At the r2SCAN+rVV10 level, the etch step *CuI + *I → CuI2(g) (the Cu is an adatom, and takes I from the terrace) on Cu(100) with 1.0×10¹⁴ I/cm² on its terrace (1.01 nm² cell) shows a Cu-I distance at the transition state (a bond that the reaction forms) of 2.98 Å, a Cu-I distance at the transition state (a bond that the reaction breaks, shortest of 3) of 2.60 Å, a Cu-I distance at the transition state (a bond that the reaction breaks, longest of 3) of 4.24 Å and a lower bound on the transition state's imaginary frequency of 39 cm-1.